Calculations on Cu6CoGeS8 (F-43m) with r²SCAN yield an energy of formation of -0.4 eV/atom.

With r²SCAN, we obtain for LiYbPb intermetallic (P-6m2) an energy of formation of -0.6 eV/atom.

Calculations on BaSr2Mg2 intermetallic (P4/mbm) with r²SCAN yield an energy of formation of 0.0 eV/atom.

With r2SCAN+U, we obtain for Mg2MnNbO6 (magnesium manganese niobium oxide) (P1) an energy of formation of -2.8 eV/atom.

With r²SCAN, we obtain for BaMg3Ir intermetallic (Pm-3m) an energy of formation of -0.3 eV/atom.

With r²SCAN, we obtain for Ta7Mo (C2/m) an energy of formation of -0.1 eV/atom.

Calculations on Sc3S4 (scandium sulfide) (Cmmm) with r²SCAN yield an energy of formation of -2.2 eV/atom.

With r2SCAN+rVV10, we obtain for C15H8Cl5NO (P-1) an energy of formation of -0.1 eV/atom.